DFT results

DFT-r2SCAN run on Ce3Pr2TbN6 in No. 12 finished: net magnetic moment excluding the Pr and Tb 4f moments = 0.00 μB per formula unit